First-principles data

In3P2Sb(1 0 0) surface in Imm2, no. 44 (8.7 Å thick) was studied in r2SCAN+rVV10, where its conduction band minimum below the vacuum level equals 3.90 eV.

A sheet of V2O2ClBr in Pmm2 (1 layer) was studied in PBE+D3(BJ), where its average nearest-neighbor distance equals 2.109 angstrom, its vertical height h between the lowest and highest atoms equals 5.332 angstrom, its lattice parameter along the a axis equals 3.369 angstrom and its b-axis lattice constant equals 3.741 angstrom.

rutile VO2(0 0 1) surface (4.2 Å thick) was studied in r2SCAN, where its largest local spin magnetic moment μ_spin equals 0.881 μB.

Within PBEsol, a neutral Y antisite on the Au site in Y-Au-Sn compound YAuSn in P63mc, no. 186 (36-atom supercell, elemental reference states) is found to have an E_f of 2.35 eV.

The (100) surface of Pd2GeSi in P21 (4.9 Å film) was studied in PBE, where its workfunction equals 4.42 eV.

Within PBE, CrB-type ZrSi(1 1 0) surface (10.5 Å thick) is found to have a calculated E_gap of 0.00 eV. Measurements on bulk ZrSi (phase not stated) find a band gap of 0 eV (metallic, no gap).

The (11-20) surface of In2Bi in P63/mmc (8.1 Å film) was studied in PBEsol, where its workfunction equals 3.77 eV.

SnSi3CGe3 in Cm, no. 8 was studied in HSE06 (remark: doubtful: the step to a band edge, which was taken from another method's bands, may not hold here), where its calculated E_gap equals 0.58 eV.

The (0001) surface of α-Ga2O3 in R-3c (9.1 Å film) was studied in PBE+D3(BJ), where its conduction band minimum below the vacuum level equals 4.47 eV. Measurements on Ga2O3 (C2/m) find an electron affinity of 4 eV.

Within LDA, the (11-20) facet of LaYO3 (lanthanum yttrium oxide) in P-3m1, no. 164 (7.5 Å thick) is found to have a conduction band minimum below the vacuum level of 1.57 eV.

A 2D slab of Sb2Ge3O9 was studied in PBEsol+D3, where its E_vac − E_VBM equals 6.11 eV.

Within PBE+D4, a neutral Bi monovacancy (site 2 of 3) in a sheet of Bi3SbSe6 (20-site supercell) (remark: doubtful) is found to have a net spin magnetisation per cell of 0.000 μB and a largest local spin magnetic moment μ_spin of 0.000 μB.